Simulation summary

[rev-vdW-DF2] WZr₃Te₈ (No. 44): E_f = -0.6 eV atom⁻¹
[LDA] Nb₂Te₃Se (No. 156) (remark: doubtful: it includes the strain energy of another functional's geometry): E_f = -0.6 eV atom⁻¹
[LDA] Li₄Fe₃NiO₈ (No. 166): E_f = -1.9 eV atom⁻¹
[PBE] TiMoSi4 (Amm2) (remark: doubtful: it includes the strain energy of another functional's geometry): E_f = -0.3 eV atom⁻¹
[PBE] CsRbPb₂Cl₆ (No. 123) (remark: doubtful: it includes the strain energy of another functional's geometry): E_f = -1.5 eV atom⁻¹
[PBEsol] K₂GeAs₂ (No. 72) (remark: doubtful: it includes the strain energy of another functional's geometry): E_f = -0.4 eV atom⁻¹
[PET-OMAD-S (machine-learned potential)] Al₂PAs (No. 115), P4̄m2 atomic arrangement with 22% mixed pairs: E_f = -0.5 eV atom⁻¹
[PBEsol] orthorhombic LaYO₃ (No. 62), starting from the orthorhombic Pnma phase (remark: doubtful: it includes the strain energy of another functional's geometry): E_f = -3.6 eV atom⁻¹